compound & case & theory & remark & result \\
\hline
V_O + N near the interface of o-Hf0.5Zr0.5O2(100) on amorphous Al2O3 & depth in a-Al2O3 = 0.7 Å, relative to interface 1 & HISS & one site in one model; not checked against measurements & binding energy (positive if bound) relative to a free N atom (charge 0 before and after) 5.93 eV; binding energy (positive if bound) relative to a free N atom (Fermi level at the CBM of orthorhombic Hf0.5Zr0.5O2) 9.18 eV \\
regular Si-Si bond with an added N atom near the SiO2/Si0.5Ge0.5(001) interface, Si0.5Ge0.5 strained to Si & within Si0.5Ge0.5, 1.6 Å from interface no. 1 & HISS & one site in one model; its rebonding leaves an atom further out short of a bond; not checked against measurements & binding energy (positive if bound) relative to a free N atom (charge 0 before and after) 5.84 eV; binding energy (positive if bound) relative to a free N atom (Fermi level at the CBM of Si0.5Ge0.5) 6.40 eV \\